First-principles data

formula	space group	method	result
PaPb2S6Sc	R3, No. 146	r2SCAN+rVV10	valence-band hole effective mass within the ab plane 2.2 m0; hole effective mass along [001] 1.9 m0
HPaRhSb	P3m1, No. 156	r2SCAN	valence-band hole effective mass within the ab plane 1.6 m0; hole effective mass along [001] 1.0 m0
C5H8N4OS	P21/c	r2SCAN+rVV10	hole mass along the a-axis 6.4 m0; hole mass along the b-axis 7.6 m0; hole effective mass along [001] 31 m0
C15H18N2O2	P1	r2SCAN+rVV10	hole effective mass at 18° from the normal to the ac plane 11 m0; hole effective mass at 9 degrees from the crystallographic a direction 16 m0